DFT results

Crystal, Symmetry, Functional, "Electrical resistivity due to phonon scattering at 300 K along the least resistive direction, with spin-orbit interaction [μΩ·cm]", Anisotropy of the resistivity tensor (largest/smallest eigenvalue) with spin-orbit effects, "Electrical resistivity due to phonon scattering at 77 K in the Ziman approximation, with spin-orbit interaction [μΩ·cm]", Phonon-limited (1/ρ)(dρ/dT) at T = 300 K (with SOC) [% per K], Drude relaxation time at 300 K with spin-orbit coupling [fs], PBEsol plasma energy including spin-orbit coupling [eV]
TaV₂C, Cmcm, DFT-PBEsol, 14.44, 1.10, 1.29, 0.426, 21.8, 3.85
CaMgPd, Pnma, DFT-PBEsol, 8.17, 1.39, 1.58, 0.360, 26.9, 4.40
Ta2MoS6, Cm, DFT-PBEsol, 73.41, 26.35, 16.74, 0.370, 5.9, 2.78
BiPtSe, P2₁3, DFT-PBEsol, 50.84, 1.00, 10.26, 0.347, 8.6, 3.34
YAgBi₂, P4/nmm, DFT-PBEsol, 29.73, 2.10, 7.66, 0.343, 11.9, 3.38